When V_O with added F near the a-HfO2/a-SiO2 interface (0.3 Å into the amorphous HfO2 from interface 1) is calculated with TASK (remark: one site in one model; shallow levels aren't counted; its depth differs with its charge), the stable charge state at the a-HfO2 VBM is 1 e and the equilibrium charge state at E_F = E_C in a-HfO2 is -1 e.